Simulation summary

According to HSE, an O dangling bond (backed by one Si) with added OH near the interface of SiO2 on the polar faces of 4H-SiC (d = 3.3 Å into a-SiO2 from interface 1, 4H-SiC(0001) Si face / a-SiO2) (remark: one site in one model; the site was built around H, so may be tight; a lower structure may be missing; not checked against measurements) has a passivation reaction energy (negative if exothermic) exchanging atoms with O2 molecules and H2 molecules (Fermi level at mid-gap of 4H-SiC) of -1.21 eV and a passivation reaction energy (negative if exothermic) from H2O, releasing 1/2 H2 (Fermi level at mid-gap of 4H-SiC) of 1.40 eV. According to HISS, a Si dangling bond (backed by two O and one Si) with added OH near the interface of SiO2 on Si(111) (a-SiO2 side of interface 1, d = 1.4 Å) (remark: one site in one model; the site was built around H, so may be tight; a lower structure may be missing; not checked against measurements) has a passivation reaction energy (negative if exothermic) exchanging atoms with O2 molecules and H2 molecules (Fermi level at mid-gap of Si) of -5.47 eV and a passivation reaction energy (negative if exothermic) from H2O, releasing 1/2 H2 (Fermi level at mid-gap of Si) of -2.71 eV. At the HSE level, a Ga dangling bond with three N back-bonds and added OH near the SiO2 interface on the polar faces of GaN (Ga-face GaN(0001)/SiO2, interface no. 1, 0.6 Å on the GaN side) (remark: one site in one model; the site was built around H, so may be tight; a lower structure may be missing; the passivant also bonds to other atoms; not checked against measurements) shows a passivation reaction energy (negative if exothermic) exchanging atoms with O2 molecules and H2 molecules (Fermi level at mid-gap of GaN) of -2.80 eV and a passivation reaction energy (negative if exothermic) from H2O, releasing 1/2 H2 (Fermi level at mid-gap of GaN) of -0.19 eV.